[LDA+U] Sr2MnGe2OS6 (P-421m), no spin (remark: doubtful: it includes the strain energy of another functional's geometry): energy relative to the ferromagnetic start = 3536 meV per Mn atom
[TM] LaMn2Si2C (P4/mmm, No. 123), spins alternating (100) planes (remark: doubtful: it includes the strain energy of another functional's geometry): energy relative to the ferromagnetic start = 19.72 meV per Mn atom
[r²SCAN] MnAu3Ga (P21/m, No. 11), no spin (remark: doubtful: it includes the strain energy of another functional's geometry): energy relative to the ferromagnetic start = 2816 meV per Mn atom
[r²SCAN] Sr3MnN3 (P63/m, No. 176), no spin (remark: doubtful): energy relative to the ferromagnetic start = 353.4 meV per Mn atom
[GGA-PBEsol] Mg2MnCl6 (C2/m, No. 12), no spin (remark: doubtful: it includes the strain energy of another functional's geometry): energy relative to the ferromagnetic start = 1959 meV per Mn atom
[WC] MnTcF6 (Fm-3m), spins alternating (001) planes (remark: doubtful: it includes the strain energy of another functional's geometry): energy relative to the ferromagnetic start = 10.75 meV per Mn atom
[SCAN] Ba2MnB2O6 (C2/m, No. 12), no spin (remark: doubtful: it includes the strain energy of another functional's geometry): energy relative to the ferromagnetic start = 2997 meV per Mn atom
[HSE] MnPd2Al4 (R-3m, No. 166), spins alternating (10-10) planes (remark: doubtful: it includes the strain energy of another functional's geometry): energy relative to the ferromagnetic start = 98.54 meV per Mn atom
[r²SCAN] Mn2Ge (P63/mmc, No. 194), no spin (remark: doubtful: it includes the strain energy of another functional's geometry): energy relative to the ferromagnetic start = 799.0 meV per Mn atom
[r²SCAN] SrMnO3 (R-3c), spins alternating (0001) planes (remark: doubtful: it includes the strain energy of another functional's geometry): energy relative to the ferromagnetic start = -52.70 meV per Mn atom
[N12] Ba2MnZn2As2O2 (I4/mmm, No. 139), spins alternating (001) planes (remark: doubtful: it includes the strain energy of another functional's geometry): energy relative to the ferromagnetic start = -4.83 meV per Mn atom